{"formula": "monoclinic Nd2LaK3O6", "sg": "C2/m, no. 12", "xc": "r2SCAN", "m_e* at 20° from c [mₑ]": 0.70, "effective electron mass in the b direction [mₑ]": 0.75, "electron effective mass m_e* at 9° to [101] [mₑ]": 0.83}